Ti3MoC4 (C2/m) by HSE06 => electronic density of states near the Fermi level (within about 0.2 eV) 0.253 states/eV per atom
MnPtCuAl (F-43m), (110) surface, 10.6 Å film by LDA => electronic density of states near the Fermi level (within about 0.2 eV) 0.488 states/eV per atom, spin polarisation of the electronic states near the Fermi level -11.57 %, largest atomic spin magnetic moment 3.688 Bohr magnetons